InGaBSb3 [Cm, #8], ε_[010] = +2%, uniaxial; optB88-vdW; density of states within about 0.4 eV of the Fermi energy 0.106 states/eV per atom
C15 HfZn2 [Fd-3m]; r2SCAN; lowest zone-center optical phonon frequency (negative if imaginary) 102.2 cm^-1
Nb2CN [C2/m], -3% biaxial strain in the (001) plane; PET-OMat-S (machine-learned potential); cell volume per atom 10.9 Å³ per atom
RuPb2SbO6 [P4/mmm, #123], under 4 GPa pressure; r2SCAN; density of states within about 0.2 eV of the Fermi energy 0.227 states/eV per atom
NiPtF6 [R-3, #148]; LDA; net spin moment 0.25 μB/atom; vs experiment: saturation moment per atom = 0.136 μB (LiSbF6 type, 4.2 K, magnetization vs 1/H)
SnGe [C2/m, #12]; PET-OMat-S (machine-learned potential); lowest zone-center optical phonon frequency (negative if imaginary) 41.16 cm^-1
Hf2TiNiSi4 [Pm, #6]; r2SCAN; density of states within about 0.2 eV of the Fermi energy 0.518 states/eV per atom
K2Sr3La2O7 [Immm, #71], ε_[100] = +2.4%, uniaxial; optB88-vdW; strain-induced change in total energy 4.028 meV per atom; applied uniaxial stress (σ > 0 for tension) 2.839 GPa
HfZr3N4 [Pm-3m, #221]; MACE-MPA-0 (machine-learned potential); incompressibility 258 GPa
wurtzite GaN [P63mc], +2% biaxial strain in the (0001) plane; GLLB-SC; reciprocal of the direction-averaged inverse hole effective mass 0.418 m_e; vs experiment: unstrained GaN (wurtzite, P63mc): hole mass = 0.8 m_e
Sr2MoVO6 [P4/mmm, #123]; PET-OMat-S (machine-learned potential); cell volume per atom 12.7 Å³ per atom
ZrTiNi2Si4 [Pm, #6], +3% (010) biaxial strain; LDA; density of states within about 0.2 eV of the Fermi energy 0.353 states/eV per atom; strain-induced change in total energy 17.39 meV per atom; direction-averaged in-plane stress σip (positive for tension) 6.736 GPa